Calculated properties

Rh3ReAs4 [Pm] by r²SCAN → density of states within about 0.4 eV of the Fermi level 0.438 states/eV per atom
Ba2LaRuO6 [P-1, #2], Lu dopant on a Ba site (Lu_{Ba}), 1 in 6 by HSE06 (remark: not the ground state) → calculated gap between filled and empty levels 0.318 eV, net spin moment of the cell 8 μB
Ag2HgGeS2Te2 [Fmm2, #42], Sb dopant on a Te site (Sb_{Te}), 1 in 8 by HSEsol → density of states within about 0.4 eV of the Fermi level 0.097 states/eV per atom
MgY2Sn9 [P4/mmm], Ti substituting for Y, 1 in 4 by r²SCAN → substitution energy 2.31 eV
TaPt2Se6 [P-3m1, #164] by r²SCAN → density of states within about 0.4 eV of the Fermi level 0.236 states/eV per atom
Ti2PdN [R-3m, #166], (11-20) surface, 7.3 Å film by r²SCAN → surface energy 2.17 J/m2
RbGdO2 [R-3m, #166] by r²SCAN → largest spin moment on one atom 6.927 μB
Au5Al [P-62m], neutral H interstitial, 36-atom cell by r²SCAN → density of states within about 0.4 eV of the Fermi level 0.285 states/eV per atom
ZrTaC2 [P4/nmm, #129] by vdW-DF-cx (remark: doubtful: it includes the strain energy of another functional's geometry) → energy of formation -0.89 eV/atom
Zn7S3Te2Se2 [Imm2, #44] by Stillinger-Weber (force field) → shear modulus (Hill average) 34.50 GPa, Young's modulus (Hill average) 91.52 GPa, highest zone-centre vibration of the computed cell 448.8 cm⁻¹, energy of mixing from Zn7S3Te4 and Zn7S3Se4 in the Imm2 structure 9.587 meV/atom, Poisson's ratio (Hill average) 0.327, longitudinal speed of sound in a polycrystal 5.209 km/s
Y3Al2 [P4/mbm, #127], neutral Y vacancy (V_{Y}) (4-fold site), 30-atom cell by HSE06 → density of states within about 0.4 eV of the Fermi level 0.800 states/eV per atom
monoclinic tungsten(VI) oxide [P21/c, #14], Co dopant on a W site (Co_{W}) (site 1 of 2), 1 in 8 by PBEsol → lattice constant a 7.618 Å, lattice constant b 7.377 Å, lattice constant c 10.51 Å, mean distance from the doped site to its 6 nearest neighbours 1.865 Å, change in volume per atom -5.393 %
ZrTiN [C2/m], (001) surface, 9.9 Å film by r²SCAN+SOC (remark: doubtful: it includes the strain energy of another functional's geometry) → surface energy 1.84 J/m2
TiAu2Zn2 [Cmcm] by LDA (remark: doubtful: it includes the strain energy of another functional's geometry) → energy of formation -0.30 eV/atom
Ti3Fe4Ga [P4/mmm, #123], (110) surface, 10.3 Å film by r²SCAN (remark: doubtful) → calculated band gap 0.00 eV
CaH4SeO6 [C2/c, #15], neutral H vacancy (V_{H}) (site 1 of 2), 24-atom cell by HSE06 → calculated widest gap near the Fermi level 3.469 eV, calculated gap between filled and empty levels 3.469 eV, net spin moment of the cell 1 μB
BaCaPt [P4/nmm, #129], (100) surface, 11.8 Å film by BEEF-vdW → work function 2.83 eV
LaPdAuSn2 [P21/m, #11], (010) surface, 9.2 Å film by EV93 → work function 3.58 eV
SrScPt2Zn [I-4m2, #119], neutral interstitial Pt (Pt_{i}), 25-atom cell, from the pure elements by MACE-MPA-0 (machine-learned potential) → defect formation energy 0.80 eV
NbWMn4 [P-3m1], (10-10) surface, 4.1 Å film by PBEsol (remark: doubtful) → mean distance to the nearest neighbour 2.389 Å, distance between the film's outermost nuclei 2.981 Å, shortest distance between two atoms 2.308 Å
CaPdAg [Imma, #74] by r²SCAN → lattice constant a 5.464 Å, lattice constant b 5.674 Å, lattice constant c 7.790 Å, density 6.995 g/cm³, mean distance to the nearest neighbour 2.910 Å, mean distance from Ca to its 16 nearest neighbours 3.290 Å
Al2SiO5 [Pnnm, #58] by r²SCAN → energy of formation -3.21 eV/atom; vs lab value: formation enthalpy = -2587.5 kJ/mol (andalusite, 298.15 K)
Ti3AlCu12 [Fmm2, #42] by PET-MAD-S 1.6 (machine-learned potential) → bulk modulus 137 GPa
In5Ga3Te4Se4 [Cm, #8], neutral In vacancy (V_{In}) (site 5 of 5), 48-atom cell by HSE06+D3(BJ) → calculated widest gap near the Fermi level 0.584 eV, calculated gap between filled and empty levels 0.000 eV, largest spin moment on one atom 0.280 μB